DFT results

the study of a defect (r²SCAN+rVV10, against HSE06's band edges) run on In₂AsP (#115), Agᵢ defect finished: E_form (mid-gap Fermi level, growth conditions favoring the defect) = 1.11 eV, interstitial formation energy at mid-gap (elemental reference) = 1.11 eV
the study of a defect (r²SCAN, against HSE06's band edges) run on MgCd₃O₄ (#215), Niᵢ defect finished: E_form (mid-gap Fermi level, growth conditions favoring the defect) = -0.19 eV, interstitial formation energy at mid-gap (elemental reference) = -0.19 eV
the study of a defect (r²SCAN+rVV10, against HSE06's band edges) run on Cu₂ZnSnTe₂Se₂ (#5), Cuᵢ defect finished: E_form (mid-gap Fermi level, growth conditions favoring the defect) = 0.94 eV, interstitial formation energy at mid-gap (elemental reference) = 0.94 eV
the study of a defect (r²SCAN, against HSE06's band edges) run on CuInSnSe₄ (#82), Beᵢ defect finished: E_form (mid-gap Fermi level, growth conditions favoring the defect) = 0.97 eV, interstitial formation energy at mid-gap (elemental reference) = -0.53 eV